{"compound": "W-Ni-Ir-Co compound WNiIrCo", "space_group": "Ama2, no. 40", "method": "HSE", "remark": "doubtful: the cells may be in different spin or electronic states, so their differences needn't come from the stated change", "energy of mixing from WIr2Co and WNi2Co in the Ama2 structure [meV/atom]": -88.97}